tetragonal V2W10N13 in P4/mbm, #127
functional: r2SCAN
density: 12.80 g/cm³
energy above competing phases: 65 meV/atom
cohesive energy: 6.62 eV/atom
states at Fermi level: 0.21 per eV per atom

orthorhombic FeW17S36 in Amm2, #38
functional: r²SCAN+rVV10
density: 7.37 g/cm³
energy above competing phases: 42 meV/atom
cohesive energy: 5.64 eV/atom
states at Fermi level: 0.07 per eV per atom

orthorhombic CaGeAs in Cmcm, #63
functional: r²SCAN+rVV10
density: 4.20 g/cm³
energy above competing phases: 108 meV/atom
cohesive energy: 3.87 eV/atom
states at Fermi level: 0.16 per eV per atom

orthorhombic BaGeC in Immm, #71
functional: r2SCAN
density: 4.96 g/cm³
energy above competing phases: -15 meV/atom
cohesive energy: 5.01 eV/atom
states at Fermi level: 0.24 per eV per atom

monoclinic Cu15O8 in C2/m, #12
functional: r²SCAN+U+rVV10
density: 6.06 g/cm³
states at Fermi level: 0.382 per eV per atom

trigonal Sc18Hf4Zn41 in P3, #143
functional: r2SCAN
density: 6.46 g/cm³
energy above competing phases: 22 meV/atom
cohesive energy: 2.88 eV/atom
states at Fermi level: 0.56 per eV per atom

tetragonal W5Si6 in I4/mmm, #139
functional: r2SCAN
density: 11.84 g/cm³
energy above competing phases: 14 meV/atom
cohesive energy: 6.41 eV/atom
states at Fermi level: 0.24 per eV per atom

ZnCo2N2 in C2/m
functional: r2SCAN
density: 6.04 g/cm³
energy above competing phases: 313 meV/atom
cohesive energy: 3.83 eV/atom
states at Fermi level: 0.42 per eV per atom

cubic Ni6PtSb in Fm-3m, #225
functional: r2SCAN
density: 11.29 g/cm³
cohesive energy: 4.57 eV/atom
states at Fermi level: 0.76 per eV per atom

tetragonal TlGa3As4 in I-42m, #121
functional: r2SCAN
density: 6.05 g/cm³
energy above competing phases: 41 meV/atom
cohesive energy: 3.07 eV/atom

monoclinic Mg4RuO5 in C2/m, #12
functional: r2SCAN
density: 4.87 g/cm³
energy above competing phases: 157 meV/atom
cohesive energy: 5.13 eV/atom

tetragonal CsGdOs4Si2As2 in P4/mmm, #123
functional: r2SCAN
density: 10.02 g/cm³
energy above competing phases: 127 meV/atom
cohesive energy: 5.72 eV/atom
states at Fermi level: 0.29 per eV per atom